Simulation summary

Within r2SCAN+rVV10//rev-vdW-DF2, H2O(ad) on a Ru(10-15) slab preloaded with 1.8 acac ligands per nm² (1.69 nm² cell, acac: acetylacetonate) (remark: the same calculation in rev-vdW-DF2 missed its lab check on clean surfaces; the clean surface's cell may differ in width) is found to have a change in adsorption energy relative to the clean surface (positive = weaker binding) of -0.36 eV.
Within DD-PBE0, an O vacancy holding two H in amorphous In-Ga-Zn oxide (In:Ga:Zn = 4:2:3) (mean over sites) (remark: a learned potential made the glass; not checked against measurements) is found to have a charge-state transition level (0/2+) under the CBM of -0.44 eV and a +2/0 defect level depth below the conduction band edge (positive = below E_C), after any hop to a lower-energy site in each charge state of -0.39 eV.
an isolated Cs⁰–Pb⁰ atom pair (lowest electronic state found) was studied in scalar-relativistic r2SCAN, where its E_HOMO at R = 1.5 Å equals -3.04 eV, its E_HOMO at R = 1.6 Å equals -3.01 eV, its E_HOMO at R = 1.8 Å equals -2.91 eV, its E_HOMO at R = 2 Å equals -2.80 eV, its E_HOMO at R = 2.2 Å equals -2.70 eV and its E_HOMO at R = 2.4 Å equals -2.60 eV.
CO2 on Rh(111) with 9.9 preadsorbed CO per nm² (1.01 nm² cell) was studied in rev-vdW-DF2, where its Bader net charge Q_ads equals 0.00 e, its adsorption-induced work function change equals -0.10 eV and its maximum harmonic vibrational wavenumber of the adsorbate equals 2359 1/cm.
the gas-phase dissociative ionization e⁻ + TeMe2 → TeMe + CH3⁺ + 2 e⁻ was studied in CCSD(T)//ωB97X-D3(BJ) (remark: not checked against measurements), where its thermochemical threshold at 0 K equals 12.00 eV.
Within HSE06 ΔSCF on r2SCAN+rVV10 geometries, an F atom (in F4S, which has no bond to the surface; bonded to S; accepting an H bond from O; one of 2 alike) of reacted SF6 (split into F4S (with no bond to the surface) and 2 × F (on Si)) on Si(100)-(2×1), with one OH and one H on each dimer, and every OH on the same side of the row (coverage 0.85 per nm²) (remark: its lab check passed, but had no case like this; other products may be lower) is found to have a F 1s core-level binding energy (CLBE, from the surface's pre-adsorption vacuum level, aligned to one measured peak) of 689.82 eV.
Within r2SCAN+rVV10, cerium-doped Hf0.5Zr0.5O2 in the polar Pca2_1 phase, Ce on 6.25% of cation sites ((001) film at +2% biaxial strain, one quasi-random Hf15Zr15Ce2O64 cell) is found to have a Q_Bader(Ce), mean of 2.42 e, a Q_Bader(Hf), mean of 2.73 e, a Q_Bader(Zr), mean of 2.69 e and a Q_Bader(O), mean of -1.35 e.
A surface O atom (bonded to H and Hf, and to Hf of the adsorbate; 0.1 Å above the adsorbate-free surface's top heavy atom) beside intact adsorbed HfF4 on hydroxylated monoclinic HfO2(-111) surface (2.3 terminal OH/nm², 2.3 bridging OH/nm²) (coverage 0.76 per nm²) was studied in HSE06 ΔSCF on r2SCAN+rVV10 geometries (remark: its lab check passed, but had no case like this), where its O 1s core-level binding energy (CLBE, from the surface's pre-adsorption vacuum level, aligned to one measured peak) equals 537.01 eV and its ΔE_B(O 1s) relative to the substrate line equals 1.81 eV.
Within r2SCAN+rVV10, Al(100) slab, initially bare, with O surface coverage of 9.4 atoms per square nanometre (1.27 nm² cell) (remark: a rebuilt layer, which a real surface needn't reach; from a provisional projection) is found to have a mean ICOHP for O-Al pairs where the added O binds to 3 Al of -5.24 eV and a mean O-Al bond order (ICOBI) for added O bonded to 3 Al of 0.52.
Within ωB97M-V//ωB97X-D3(BJ), the gas-phase reaction Al(CH3CH(CH3)O)(CH3)2 + B(OH)(OSiH3)2 → Al(OB(OSiH3)2)(CH3)2 + CH3CH(CH3)OH (second reactant: a molecular model of boron's hydroxyl; surface modeled: silica) (remark: not checked against measurements; the pair has a much lower bound form, so the molecule may stay on the site instead; the new group bends back onto the metal, which a surface may not allow) is found to have a molar reaction enthalpy Δ_rH at T = 298 K of -13.3 kJ/mol, a ΔG_r at 1 bar and 100 °C of -6.9 kJ/mol, a ΔG_r at 1 bar and 200 °C of -5.8 kJ/mol, a ΔG_r at 1 bar and 300 °C of -4.7 kJ/mol and a ΔG_r at 1 bar and 400 °C of -3.7 kJ/mol.
Within rev-vdW-DF2, O substituting for one Al atom at a depth of 5.5 Å in Al-terminated γ-TiAl(110) (indices of the four-atom cell, O relaxes off the site) is found to have an O height above the topmost atoms of the clean surface of -5.52 Å, a distance of O from the ideal lattice position of 2.21 Å, a d_min(O–Al) of 1.95 Å, a d_min(O–Ti) of 2.04 Å, a net Bader charge of O of -1.53 e and a maximum displacement of the host atoms of 0.10 Å.
the gas-phase ion-pair formation e⁻ + Al(SiMe3)Cl2 → Al(SiMe3)Cl⁺ (rearranged) + Cl⁻ + e⁻ was studied in CCSD(T)//ωB97X-D3(BJ) (remark: not checked against measurements), where its thermochemical threshold at 0 K equals 7.51 eV.